formula & space group & system & functional & remark & surface energy γ [J m-2] \\
\hline
TaVC$_{2}$ & P4/mmm, No. 123 & (110)-oriented surface, 4.3 Å film & r2SCAN & doubtful: it includes the strain energy of another functional's geometry & 1.6 \\